Computed values

PBEsol+DMFT at 600 K, paramagnetic gives the iron oxide Fe2O3 (C2/m) (double counting: following, kelvin: 600) an energy gap from paramagnetic DMFT of 3.9 eV, a largest long-lived local moment along one axis in paramagnetic DMFT of 4.7 Bohr magnetons and a largest equal-time local moment along one axis in DMFT of 4.75 Bohr magnetons. In the lab, Fe2O3 (R-3c) shows a band gap of 2.1 eV (300 K).